Calculated properties

Task: estimate the r2SCAN+D3(BJ) result for Sb4Se2STe3 in P1, no. 1 (remark: doubtful: it includes the strain energy of another functional's geometry).
Answer: energy of mixing ΔE_mix (reference states: Sb4S3Te3 and Sb4Se3Te3, both in space group P1) 1.229 meV atom⁻¹

Task: estimate the PBE+D3(BJ) result for Sb4SeS2Te3 in P1.
Answer: energy of mixing ΔE_mix (reference states: Sb4S3Te3 and Sb4Se3Te3, both in space group P1) 0.026 meV atom⁻¹